Simulation summary

CaAg10Zn2 (space group Fmmm) was studied in r²SCAN, where its rigidity modulus equals 24.9 GPa, its modulus of elasticity in tension equals 68.2 GPa, its Poisson ratio (ν) equals 0.37, its calculated density equals 8.76 g cm⁻³, its inverse volume compressibility equals 89.1 GPa and its universal elastic anisotropy index equals 0.72.
orthorhombic HfPt2 intermetallic (space group Cmcm, orthorhombic) was studied in r²SCAN, where its rigidity modulus equals 61.1 GPa, its modulus of elasticity in tension equals 167 GPa, its Poisson ratio (ν) equals 0.37, its calculated density equals 18.3 g cm⁻³, its inverse volume compressibility equals 213 GPa and its universal elastic anisotropy index equals 1.0.